Simulation summary

Task: estimate the DFT-r2SCAN result for the 24 In atoms in a-InGaZnO₄ cooled at a rate of 3 × 10¹² K/s (pristine, quenched model 4) (remark: not checked against measurements; a learned potential made the glass).
Answer: σ of the initial-state In 1s CLS over atoms 0.28 eV, lowest In 1s core-electron binding energy (CEBE) shift from the site average in the initial-state picture -0.49 eV and maximum ΔE_B(In 1s) (initial-state, relative to the atoms' mean) 0.50 eV